Au₃Ge [No. 221] was studied in r2SCAN meta-GGA, where its volume equals 17.8 Å³/atom. Within r²SCAN+rVV10, CaAlGa₂ [No. 63] is found to have a density of states within about 0.2 eV of the Fermi level of 0.339 states/eV per atom. Sn₂PtSSe₅ [No. 156] was studied in r²SCAN+rVV10+SOC, where its energy of formation equals -0.43 eV/atom. Within HSE06 hybrid DFT, Ba₂Sn₃O₈ [No. 12] (-1.5% biaxial strain in the (001) plane) is found to have a longest distance from Sn to its first shell of neighbours of 2.178 Å and a strain normal to the (001) plane of 1.520 %. Within HISS, SrSc2HfO6 [R3] is found to have a lowest optical phonon at the zone centre (negative if imaginary) of 119.7 cm⁻¹. ordered Mg₀.₇₅Zn₀.₂₅O [No. 221] (+2% biaxial strain in the (001) plane, other dimensions held) was studied in N12-SX, where its calculated smallest direct gap equals 5.139 eV. ScCuOTe [P4/nmm] was studied in DFT (PBEsol), where its lowest optical phonon at the zone centre (negative if imaginary) equals 61.68 cm⁻¹. Within optB88-vdW, Ba₂PbSnSe₃S [No. 6] is found to have a volume of 33.0 Å³/atom.